DFT results

- substrate-free Hf0.5Zr0.5O2 film with a thickness of 12 cation layers, cut parallel to the (101) plane of the polar Pca21 crystal, polar axis c, Hf and Zr in alternate planes, with 1 × (OH⁻ added on the positive face and H⁺ added on the negative face) per 37 Å² cell: r2SCAN+rVV10 (remark: not checked against measurements) surface energy σ (mean of both faces, relative to the crystal and free H2O at 0 K) 1.47 J/m², formation energy relative to monoclinic P21/c bulk and gas-phase H2O at 0 K 319.8 meV per cation, total energy of the corresponding bulk phase relative to the bulk m-phase (P21/c) 38.7 meV per cation, ΔE_rxn per pair of charges added to the faces (clean-slab reference, H2O consumed, exothermic if negative) -3.942 eV
- isolated HfO2(111) slab of 5 cation planes built from the cubic P-43m phase, at +1.5% biaxial strain, bare, held to its symmetry: PBEsol on r2SCAN+rVV10 geometries (remark: not checked against measurements; keeps its phase only while its symmetry is held) surface energy σ (mean of both faces, relative to the equally strained crystal) 1.30 J/m², E − E_bulk(monoclinic P21/c, unstrained) 539.2 meV per cation, vacuum level of the positively polarized surface relative to the negatively polarized surface 0.05 eV
- substrate-free ZrO2 film with a thickness of 12 cation layers, cut parallel to the (011) plane of the polar Pca21 crystal, polar axis c, 1×2 cell, with 1 × (O²⁻ added on the positive face and O²⁻ taken off on the negative face) per 76 Å² cell: LDA on r2SCAN+rVV10 geometries (remark: not checked against measurements) surface energy σ (mean of both faces) 1.69 J/m², ΔE vs. bulk monoclinic (P21/c) 373.5 meV per cation, total energy of the corresponding bulk phase relative to the bulk m-phase (P21/c) 40.1 meV per cation, vacuum level of the positively polarized surface relative to the negatively polarized surface -0.11 eV